Within DFT-r2SCAN, Nb5Mn4Ru in P4/mmm, #123 is found to have a formation energy from the elements of -0.05 eV atom⁻¹.
C10H12As2O8S2 in P-1, #2 was studied in SevenNet-0+D3(BJ) (machine-learned potential), where its V/N equals 10.6 Å3/atom.